DFT results

1. GaN, native N interstitial adjacent to an Al atom occupying a Ga lattice site, charge +2, spin 1/2, about C1 symmetry, nucleus: Ga with 4 N at 1.89 to 2.06 Å, 2.84 Å from the atom with the most spin: HSE06 hybrid DFT ⁶⁹Ga quadrupolar coupling constant CQ 67.2 MHz, η 0.03, Voronoi spin population of the atom 0.039 electrons, PAW-sphere s spin population of the atom 0.005 electrons, p-orbital spin population in the atom's PAW sphere 0.033 electrons, d-projected spin magnetization within the atom's PAW sphere 0.009 electrons
2. monoclinic Ga2O3, vacancy on the O sublattice adjacent to a Mg atom occupying a Ga lattice site, charge 0, spin 1/2, on the O site with 3 Ga at a mean 1.91 Å and the Ga site with 6 O at a mean 2.00 Å, about C1 symmetry, nucleus: Ga with 3 O at 1.84 to 1.87 Å, with the most spin: PBEsol on HSE06 geometries (remark: this charge is never the stable one) ⁶⁹Ga quadrupolar coupling constant CQ 26.2 MHz, Voronoi spin population of the atom 0.391 electrons